* Co4GaGe3Sc2 in P-4m2: r2SCAN plasma frequency 2.29 eV, √⟨v_F²⟩ 1.89 ×10⁵ m/s, product of electrical resistivity ρ and carrier mean free path λ 20.0 ×10⁻¹⁶ Ω m², minimum unscreened plasma frequency 1.80 eV, largest principal plasma frequency 2.50 eV, resistivity × MFP along the best axis 17.2 ×10⁻¹⁶ Ω m²
* Al3Y2 in Immm: r2SCAN plasma frequency 4.11 eV, √⟨v_F²⟩ 5.02 ×10⁵ m/s, product of electrical resistivity ρ and carrier mean free path λ 15.9 ×10⁻¹⁶ Ω m², minimum unscreened plasma frequency 2.57 eV, largest principal plasma frequency 4.94 eV, resistivity × MFP along the best axis 11.0 ×10⁻¹⁶ Ω m²
* Ge2SnYb2 in P4/mbm: r2SCAN plasma frequency 2.86 eV, √⟨v_F²⟩ 3.19 ×10⁵ m/s, product of electrical resistivity ρ and carrier mean free path λ 20.6 ×10⁻¹⁶ Ω m², minimum unscreened plasma frequency 2.44 eV, largest principal plasma frequency 3.05 eV, resistivity × MFP along the best axis 19.1 ×10⁻¹⁶ Ω m²
* FeMgSn4 in I4/mcm: r2SCAN plasma frequency 3.46 eV, √⟨v_F²⟩ 6.47 ×10⁵ m/s, product of electrical resistivity ρ and carrier mean free path λ 27.3 ×10⁻¹⁶ Ω m², minimum unscreened plasma frequency 2.65 eV, largest principal plasma frequency 4.68 eV, resistivity × MFP along the best axis 15.7 ×10⁻¹⁶ Ω m²